Simulation summary

* ZrRuCoGa (space group F-43m): PBEsol+DMFT largest screened d-shell local moment in the paramagnetic phase 0.054 Bohr magnetons, maximum equal-time d-shell moment 1.433 Bohr magnetons, quasiparticle mass enhancement 1.270